DFT results

Task: estimate the r2SCAN + one-dimensional multiphonon theory with HSE06 coupling result for interstitial C in monoclinic HfO2 in P21/c (net spin 1 μB at charge -3 and 0 μB at charge -4, in a metastable form at charge -3) (remark: one charge is never the lowest (negative U); the same atoms are lower as another defect; the host also self-traps holes; from an extrapolated curve; other routes probably dominate; such values missed their lab check badly, and real capture can be far faster).
Answer: direct multiphonon capture cross-section at 300 K (hole capture at charge -4) 2.8e-24 cm²